compound & system & method & remark & 200 eV total electron ionisation (EI) cross-section [Å²] & 500 eV total electron ionisation (EI) cross-section [Å²] & 1000 eV total electron ionisation (EI) cross-section [Å²] \\
\hline
gaseous OsF5 & name: osmium pentafluoride & binary-encounter-Bethe (BEB) theory on G0W0 levels//ωB97X-D3(BJ) & not checked against measurements & 9.66 & 6.43 & 4.11 \\
gaseous O2 & name: oxygen & binary-encounter-Bethe (BEB) theory on G0W0 levels//ωB97X-D3(BJ) & not checked against measurements & 2.59 & 1.69 & 1.07 \\